Computed values

formula; symmetry; experiment; method; result
cubic GeTe; Fm-3m, cubic; density = 6.19 g/cm³ (β, cubic); optB86b-vdW; "ρ 6.25 g/cm³; decomposition energy (negative if stable) 14 meV atom⁻¹"
AlYCaO4; I4mm, tetragonal; -; r²SCAN; "ρ 4.67 g/cm³; decomposition energy (negative if stable) 16 meV atom⁻¹; cohesive energy Ec 6.53 eV/atom"
TiP2S6; Fdd2, orthorhombic; -; r2SCAN+rVV10; "ρ 2.25 g/cm³; decomposition energy (negative if stable) -35 meV atom⁻¹; cohesive energy Ec 4.07 eV/atom"
BiMnCrTe4; R3m; -; r2SCAN+rVV10; "ρ 6.96 g/cm³; decomposition energy (negative if stable) 52 meV atom⁻¹; cohesive energy Ec 3.19 eV/atom; electronic density of states at the Fermi level N(EF) 0.11 per eV per atom"
SnBrF; Pnma, orthorhombic; -; r2SCAN+rVV10; "ρ 4.93 g/cm³; decomposition energy (negative if stable) 20 meV atom⁻¹; cohesive energy Ec 3.58 eV/atom"
SnCu2S4; P-3m1, trigonal; -; r²SCAN; "ρ 4.58 g/cm³; cohesive energy Ec 3.62 eV/atom; electronic density of states at the Fermi level N(EF) 0.275 per eV per atom"
CuCsCl2; Cmcm, orthorhombic; -; r2SCAN+rVV10; "ρ 4.05 g/cm³; decomposition energy (negative if stable) 34 meV atom⁻¹; cohesive energy Ec 3.37 eV/atom"
La5NS4; R-3m, rhombohedral; -; r²SCAN; "ρ 5.79 g/cm³; decomposition energy (negative if stable) 24 meV atom⁻¹; cohesive energy Ec 5.86 eV/atom; electronic density of states at the Fermi level N(EF) 0.45 per eV per atom"
Co2BaGe2O7; Cmcm, orthorhombic; -; r²SCAN; "ρ 4.68 g/cm³; decomposition energy (negative if stable) 40 meV atom⁻¹; cohesive energy Ec 5.13 eV/atom"
CoNiBe3; P4/mmm; -; r²SCAN; "ρ 5.70 g/cm³; decomposition energy (negative if stable) 28 meV atom⁻¹; cohesive energy Ec 4.46 eV/atom; electronic density of states at the Fermi level N(EF) 0.27 per eV per atom"
RhRuLiGe; F-43m, cubic; -; r²SCAN; "ρ 9.31 g/cm³; cohesive energy Ec 4.68 eV/atom; electronic density of states at the Fermi level N(EF) 0.821 per eV per atom"
BeLiF3; P-421c, tetragonal; -; r2SCAN+rVV10; "ρ 1.79 g/cm³; decomposition energy (negative if stable) 55 meV atom⁻¹; cohesive energy Ec 4.99 eV/atom"